* In cluster of 4 atoms on β-Si$_{3}$N$_{4}$(10$\bar{1}$0) carrying 4.5 NH$_{2}$/nm² and 4.5 NH/nm², putative global minimum, unreacted with the surface: r2SCAN+rVV10 (remark: this method missed its lab check; may include a change of the surface itself) E_(N−1) + E$_{1}$ − E$_{N}$ (adsorbed clusters and isolated adatom) 1.60 eV